Simulation summary

Co4Fe in R-3m, #166 by GGA-PBEsol → density 9.156 g/cm³, mean distance to the nearest neighbour 2.444 Å, lattice constant a 2.462 Å, lattice constant c 30.22 Å, mean distance from the Fe site to its 12 nearest neighbours 2.478 Å
MoCu2 in I4/mmm, #139 by r²SCAN → calculated band gap 0.00 eV
Li4PbP2 in R-3m, #166 by MACE-MPA-0 (machine-learned potential) → lowest optical phonon at the zone centre (negative if imaginary) -49.82 cm⁻¹
Fe4Cd3Ge in P4/mmm by optB86b-vdW → calculated band gap 0.00 eV
HfSnS4 in C2/m, +3% biaxial strain in the (100) plane by LDA → density of states within about 0.2 eV of the Fermi level 0.128 states/eV per atom
ordered ZnS0.8Te0.2 in I-4, #82 by SevenNet-0 (machine-learned potential) (remark: without LO-TO splitting) → top optical phonon 264 cm⁻¹
La2PtAs2 in P6_3/mmc, #194, (0001) biaxial strain, ε = -3% by r²SCAN → volume 24.7 Å³ per atom
PtTe2O6F2 in P-3 by rev-vdW-DF2 → density of states within about 0.4 eV of the Fermi level 0.382 states/eV per atom